## Hg2MgCl6 in C2/m, no. 12
TASK results
calculated band gap: 3.67 eV

## Al4Ga2N3As3 in Cm, no. 8, uniaxial [100] strain of +1.6%, laterally clamped
HSE06 results
remark: doubtful: this method may have relaxed the cell to another structure than the given one
calculated band gap: 0.53 eV